Calculated properties

According to r2SCAN+SOC, a neutral Ga vacancy in B2 NiGa (space group Pm-3m) (32-atom cell) has a density of electronic states g(E) within roughly 0.4 eV on either side of the Fermi level of 0.468 states/eV per atom. According to r2SCAN meta-GGA, Sc-site Ti (Ti_Sc) in Sc₄Ir₇Si₆ (space group Im3̄m, #229) (1 in 8) has a density of electronic states g(E) within roughly 0.4 eV on either side of the Fermi level of 0.405 states/eV per atom. According to r2SCAN meta-GGA, P-site Ge (Ge_P) (site 3 of 3) in TaNb₃AsP₃ (space group Cm, #8) (1 in 9) has a density of electronic states g(E) within roughly 0.4 eV on either side of the Fermi level of 0.269 states/eV per atom. According to DFT (PBE), YCoGa₅ (space group P4/mmm, #123) has a density of electronic states g(E) within roughly 0.4 eV on either side of the Fermi level of 0.340 states/eV per atom. At the DFT (PBEsol) level, O-site F (F_O) (next to 1 Nb and 2 V) in VNbO₄ (space group Imm2, #44) (12.5% F) (remark: doubtful: the average over energy may be far from the value at the Fermi level itself, and can even change the other way) shows a density of electronic states g(E) within roughly 0.4 eV on either side of the Fermi level of 0.333 states/eV per atom and a spin polarisation in the vicinity of the Fermi level of 48.39 %. At the DFT (PBEsol) level, a neutral Ni-on-Si antisite (next to 2 Co, 2 Ni, 4 Si and 2 Ti) in Ti2CoNi3Si6 (space group Amm2) (24-atom cell) shows a density of electronic states g(E) within roughly 0.4 eV on either side of the Fermi level of 0.485 states/eV per atom. According to r2SCAN meta-GGA, germanium (space group P6₃/mmc, #194) (remark: doubtful) has a density of electronic states g(E) within roughly 0.4 eV on either side of the Fermi level of 0.440 states/eV per atom. According to GFN1-xTB (tight binding), a neutral C-site vacancy (V_C) in Ge₃C (space group P6̄m2, #187) (32-atom cell) has a density of electronic states g(E) within roughly 0.4 eV on either side of the Fermi level of 0.362 states/eV per atom. According to DFT-LDA, Zn substituting for Mn in MnFe (space group Pm-3m) (25% Zn) has a density of electronic states g(E) within roughly 0.4 eV on either side of the Fermi level of 1.491 states/eV per atom, a spin polarisation in the vicinity of the Fermi level of 36.17 %, a total spin magnetic moment of the cell of 9.867 μB and a max. atomic spin moment ms of 1.452 μB. At the revPBE level, Zr-site Hf (Hf_Zr) (next to 2 C and 4 N) in Zr₂CN (space group P4/mmm, #123) (1 in 16) shows a density of electronic states g(E) within roughly 0.4 eV on either side of the Fermi level of 0.237 states/eV per atom. At the DFT (PBEsol) level, a neutral Sb-on-Ga antisite defect (Sb_Ga) (next to 1 N) in Ga₂Al₂N₃Sb (space group Pm, #6) (32-atom cell) shows a density of electronic states g(E) within roughly 0.4 eV on either side of the Fermi level of 0.112 states/eV per atom. According to DFT (PBE), ZrCuSiAs (space group P4/nmm) has a density of electronic states g(E) within roughly 0.4 eV on either side of the Fermi level of 0.197 states/eV per atom. According to DFT (PBE), a neutral Se vacancy (next to 3 Ta) in TaWSe4 (space group P-6m2) (24-atom cell) (remark: doubtful) has a density of electronic states g(E) within roughly 0.4 eV on either side of the Fermi level of 0.344 states/eV per atom. At the DFT-LDA level, Ta-site Zr (Zr_Ta) (next to 10 Al and 2 Ta) in Ta₃Al₅ (space group Pmmm, #47) (under +1.2% of biaxial strain in the (010) plane, 16.7% Zr) shows a density of electronic states g(E) within roughly 0.4 eV on either side of the Fermi level of 0.480 states/eV per atom. According to r2SCAN+SOC, NbPt₂Si₃ (space group Pmc2₁, #26) has a density of electronic states g(E) within roughly 0.4 eV on either side of the Fermi level of 0.294 states/eV per atom. According to DFT (PBE), O-site N (N_O) (next to 2 Zr) in NbZrO₄ (space group P4̄m2, #115) (1 in 16) (remark: doubtful) has a density of electronic states g(E) within roughly 0.4 eV on either side of the Fermi level of 0.389 states/eV per atom.